Calculated properties

Compound; System; Theory; Remark; Initial-state gallium 1s core-electron binding energy minus its mean value in the film without defects [eV]; Initial-state chemical shift of the Ga 1s XPS binding energy from the same atom's defect-free value [eV]
amorphous 1:2:1 indium-gallium-zinc oxide; "Ga atom (bonded to 4 O; 2.93 Å from the defect) at an O vacancy (charge +2; the missing O was bonded to 2 Ga and 1 Zn; nearest metals Zn at 2.1 Å, Ga at 2.7 Å, Ga at 2.9 Å, Ga at 3.3 Å and Ga at 3.3 Å)"; DFT-r2SCAN; "not checked against measurements; a learned potential made the glass; includes a lasting rearrangement of the glass; without the cell's charged background, about 0.2 eV higher per unit of positive charge; with the core hole its sign may differ"; 0.38; 0.33
amorphous-phase Ga₂O₃; "Ga atom (neighbours O at 1.86, 1.89, 1.93, 1.96 and 2.00 Å; nearest metal Ga at 2.86 Å; 3.91 Å from the defect) at interstitial H (charge +1; as a hydroxyl; nearest metals Ga at 2.2 Å, Ga at 2.3 Å, Ga at 2.6 Å, Ga at 2.9 Å and Ga at 2.9 Å)"; DFT-r2SCAN; "not checked against measurements; a learned potential made the glass; includes a lasting rearrangement of the glass; without the cell's charged background, about 0.2 eV higher per unit of positive charge; with the core hole its sign may differ"; -0.20; 0.30
amorphous oxide of Ga and Zn in the atomic ratio 5:1; "Ga atom (bonded to 5 O; 2.65 Å from the defect) at interstitial H (charge -1; as a hydroxyl; nearest metals Ga at 2.5 Å, Ga at 2.6 Å, Ga at 2.6 Å, Ga at 2.7 Å and Ga at 2.8 Å)"; DFT-r2SCAN; "not checked against measurements; a learned potential made the glass; metals trap two of the electrons, and in HSE06 such forms are almost never as stable as charge +1; without the cell's charged background, about 0.2 eV higher per unit of positive charge; with the core hole its sign may differ"; 0.47; 0.46
amorphous 1:3:6 indium-gallium-zinc oxide; "Ga atom (bonded to 3 O; to 4 O without the defect; 1.26 Å from the defect) at an O vacancy holding one H (charge -1; as H on metal; the missing O was bonded to 2 Ga and 2 Zn; nearest metals Ga at 1.3 Å, Zn at 1.8 Å, Zn at 2.0 Å, Zn at 3.1 Å and Ga at 3.6 Å)"; DFT-r2SCAN; "not checked against measurements; a learned potential made the glass; metals trap two of the electrons, and in HSE06 such forms are almost never as stable as charge +1; includes a lasting rearrangement of the glass; without the cell's charged background, about 0.2 eV higher per unit of positive charge; with the core hole its sign may differ"; 0.11; 0.28